DFT results

Q: What does AM05 give for Sb2CrO2Se3 (space group I4/mmm)?
A: The net magnetization is 0.4 Bohr magnetons per atom.

Q: What does r2SCAN give for TaVNb2W2C6 (space group Amm2)?
A: The density is 11.20 g cm⁻³, the avg. NN distance r_NN is 2.164 Å, the unit-cell parameter a is 4.393 Å, the b lattice parameter is 4.394 Å, the c-axis lattice parameter is 13.17 Å and the average nearest-neighbor distance around Ta (CN = 6) is 2.197 Å.

Task: estimate the r2SCAN result for KRbNa2Se2 (space group P4mm).
Answer: mean atomic volume 30 Å^3/atom

Task: estimate the SevenNet-0 (machine-learned potential) result for Mg3BeN2O (space group P4/mmm) (remark: without LO-TO splitting).
Answer: highest optical phonon frequency at Γ 1305 cm^-1

Task: estimate the r2SCAN result for GaAlP2 (space group P3m1) (shear strain of +2.4% between the [1-100] and [0001] directions).
Answer: lowest ω_opt(Γ) (< 0 if imaginary) 97.58 cm^-1, average κ_L at room temperature 56.24 W m⁻¹ K⁻¹, lattice thermal conductivity perpendicular to the c axis at room temperature 60.92 W m⁻¹ K⁻¹, c-axis κ_lat at room temperature 46.90 W m⁻¹ K⁻¹ and average lattice thermal conductivity of the isotopically pure crystal at room temperature 57.58 W m⁻¹ K⁻¹

Task: estimate the optB88-vdW result for ZrHf2S2Se4 (space group P-3m1) (remark: doubtful: the gap is so narrow that the bands may be inverted).
Answer: conduction-band effective mass 0.46 mₑ

Task: estimate the mBEEF result for Cs2SrCdCl6 (space group Fm-3m) ((110) biaxial strain, ε = +0.8%).
Answer: mean atomic volume 34 Å^3/atom

Task: estimate the PET-MAD-S 1.6 (machine-learned potential) result for Hf8Rh2AgAu (space group I4/mmm) (remark: without LO-TO splitting).
Answer: highest optical phonon frequency at Γ 164 cm^-1

Task: estimate the r2SCAN result for NbCo2Cu (space group Fm-3m) ((001) biaxial strain, ε = +0.75%).
Answer: mean atomic volume 12 Å^3/atom

In the lab, unstrained PbSe (rocksalt, Fm-3m) shows a smallest direct gap of 0.29 eV (300 K).
Q: What does M11 give for rock-salt PbSe (space group Fm-3m) (+4.5% shear strain between [110] and [001])?
A: The calculated minimum direct band gap is 4.783 eV.

Task: estimate the r2SCAN result for Ra2SrBr6 (space group P-62m).
Answer: hole conductivity effective mass (directional harmonic mean) 0.958 mₑ

Q: What does PBEsol give for MgCu2Zn (space group Fm-3m)?
A: The bulk modulus B is 103 GPa.